optB88-vdW//rev-vdW-DF2 predicts that the reaction HCHO* → CH2* + O* on Ru(0001) precovered with 2.9 tmm per nm² (1.02 nm² cell, tmm: trimethylenemethane) (remark: the same calculation in rev-vdW-DF2 missed its lab check on clean surfaces' barriers; any barrier to entering the layer is left out) has a transition-state energy referenced to the vapour-phase reactant of 0.10 eV.